DFT results

formula & symmetry & method & result \\
\hline
Ni$_{3}$AsS & No. 26 & r²SCAN & mean Bader charge (Ni) 0.28 e; mean Bader charge (As) -0.20 e; mean Bader charge (S) -0.63 e \\
Cr$_{3}$Sb(PO$_{4}$)$_{6}$ & No. 1 & r2SCAN+U & mean Bader charge (Cr) 2.25 e; mean Bader charge (Sb) 3.28 e; mean Bader charge (P) 3.91 e; mean Bader charge (O) -1.40 e \\
Sc2Mg2Ag2AuZn & P-4m2 & r²SCAN & mean Bader charge (Sc) 1.55 e; mean Bader charge (Mg) 1.55 e; mean Bader charge (Ag) -1.44 e; mean Bader charge (Au) -1.97 e; mean Bader charge (Zn) -1.33 e \\
Sc$_{2}$Ir$_{5}$AlSi$_{2}$ & No. 127 & r²SCAN & mean Bader charge (Sc) 1.72 e; mean Bader charge (Ir) -1.64 e; mean Bader charge (Al) 2.03 e; mean Bader charge (Si) 1.37 e \\
BaAg5Al2 & Immm & r²SCAN & mean Bader charge (Ba) 1.26 e; mean Bader charge (Ag) -0.66 e; mean Bader charge (Al) 1.02 e \\
Y$_{2}$TeO$_{6}$ & No. 19 & r²SCAN & mean Bader charge (Y) 2.30 e; mean Bader charge (Te) 3.44 e; mean Bader charge (O) -1.34 e \\
ZrRuSn & P4/nmm & r²SCAN & mean Bader charge (Zr) 1.52 e; mean Bader charge (Ru) -1.06 e; mean Bader charge (Sn) -0.46 e \\
NbBS & No. 166 & r2SCAN+rVV10 & mean Bader charge (Nb) 1.59 e; mean Bader charge (B) -0.79 e; mean Bader charge (S) -0.81 e \\
Nb$_{5}$Mo$_{3}$ & No. 123 & r²SCAN & mean Bader charge (Nb) 0.37 e; mean Bader charge (Mo) -0.62 e \\
Pd$_{5}$Ag$_{6}$ & No. 12 & r²SCAN & mean Bader charge (Pd) -0.14 e; mean Bader charge (Ag) 0.12 e \\
TiO & No. 187 & r2SCAN+U & mean Bader charge (Ti) 1.38 e; mean Bader charge (O) -1.38 e \\
SnBiAs$_{2}$ & No. 166 & r2SCAN+rVV10 & mean Bader charge (Sn) 0.75 e; mean Bader charge (Bi) 0.65 e; mean Bader charge (As) -0.70 e \\
KIn$_{2}$PaCl$_{8}$ & No. 10 & r2SCAN+rVV10 & mean Bader charge (K) 0.88 e; mean Bader charge (In) 0.82 e; mean Bader charge (Pa) 2.65 e; mean Bader charge (Cl) -0.64 e \\
C10H14LiN5O3 & P-1 & r2SCAN+rVV10 & mean Bader charge (Li) 0.90 e; mean Bader charge (C) 0.60 e; mean Bader charge (O) -1.15 e; mean Bader charge (N) -0.80 e; mean Bader charge (H) 0.04 e \\
RbAgCu$_{2}$Cl$_{4}$ & No. 23 & r2SCAN+rVV10 & mean Bader charge (Rb) 0.86 e; mean Bader charge (Ag) 0.58 e; mean Bader charge (Cu) 0.55 e; mean Bader charge (Cl) -0.64 e \\
Sr$_{4}$SCl$_{6}$ & No. 137 & r2SCAN+rVV10 & mean Bader charge (Sr) 1.62 e; mean Bader charge (S) -1.49 e; mean Bader charge (Cl) -0.83 e \\